Calculated properties

| compound | symmetry | measured | method | electron band mass [mₑ] |
|---|---|---|---|---|
| C6H6O2S | P21/c, #14 | - | r²SCAN+rVV10 | 4.20 |
| BaGa2Te2Se2 | Cccm, #66 | - | r²SCAN+rVV10 | 0.34 |
| CsK2TcO4 | I-42m | - | r2SCAN meta-GGA | 1.80 |
| Cs2S2 | P41212 | - | r²SCAN+rVV10 | 2.20 |
| FrZnCrF6 | Imma | - | r²SCAN+U | 2.70 |
| PdGeTe3 | C2/m, #12 | - | r²SCAN+rVV10 | 0.33 |
| CaSeF6 | R-3, #148 | - | r2SCAN meta-GGA | 2.40 |
| HgFe2S2 | I4/mmm, #139 | - | r²SCAN+rVV10 | 2.00 |
| CaGeF4 | Amm2 | - | r2SCAN meta-GGA | 0.60 |
| RbEuPS4 | P21/m, #11 | - | r²SCAN+rVV10 | 0.83 |
| PmRhTe | F-43m, #216 | - | r2SCAN meta-GGA | 0.36 |
| SrNpVO6 | P312, #149 | - | r2SCAN meta-GGA | 3.10 |
| CsWO2F3 | Imma | - | r2SCAN meta-GGA | 3.70 |
| Ra3AsBr3 | Pm-3m | - | r²SCAN+rVV10 | 0.49 |
| Mg2Am3Sb3O14 | R-3m, #166 | - | r2SCAN meta-GGA | 6.00 |
| NiIBr | P63mc | - | r²SCAN+U+rVV10 | 4.10 |
| C12H10F3N3O | P-1, #2 | - | r²SCAN+rVV10 | 16.00 |
| BaPm2PtO5 | P4/mbm, #127 | - | r2SCAN meta-GGA | 0.77 |
| FrNaCl2 | P4/nmm | - | r²SCAN+rVV10 | 0.38 |
| WO3 | P-421m, #113 | WO3 (P21/c): electron mass 0.9 m_e (298 K, approximate value) | r2SCAN meta-GGA | 0.40 |
| BaSr2CaTe4 | P2/m, #10 | - | r²SCAN+rVV10 | 0.38 |
| RbSi | P-43n, #218 | - | r2SCAN meta-GGA | 1.30 |
| Na2NiSeS | Cmc21, #36 | - | r2SCAN meta-GGA | 0.85 |
| RbTlGeI4 | I4mm, #107 | - | r²SCAN+rVV10 | 0.18 |
| KInSi2O6 | C2/c, #15 | - | r2SCAN meta-GGA | 0.46 |
| Rb2RhSe2 | Immm, #71 | - | r²SCAN+rVV10 | 2.40 |
| K2S3O6 | Pnma, #62 | - | r2SCAN meta-GGA | 5.40 |
| CsPmCr2O8 | P-3m1 | - | r2SCAN meta-GGA | 1.90 |
| CsScVBr6 | P312, #149 | - | r²SCAN+U+rVV10 | 18.00 |
| Cs2PtBr4Cl2 | I4/mmm | - | r²SCAN+rVV10 | 0.63 |
| stannite-type Cu2MnGeTe4 | - | - | r²SCAN+rVV10 | 0.36 |
| Rb2NiCrS4 | Fddd | - | r²SCAN+rVV10 | 5.10 |